Q: What does a mean-field microkinetic model on r²SCAN+rVV10//rev-vdW-DF2 (worse than guessing on published processes) give for thermal ALD of Pt on Pt(111) from Pt(CH3)2(CO)2, then O2, then CH3OH (doses: 10 Pa for 2 s then 100 Pa for 10 s then 100 Pa for 10 s, with 5 s purges) (remark: this model missed its lab check; the model has no sink for the precursor's carbon, so any that stays limits growth; saturation is unsure, as dense layers rebuild the surface; self-limited growth, with solid C favoured)?
A: The net Pt atom uptake per ALD cycle at 200 °C is 7.9 atoms/nm² and the net Pt atom uptake per ALD cycle at 300 °C is 6.2 atoms/nm².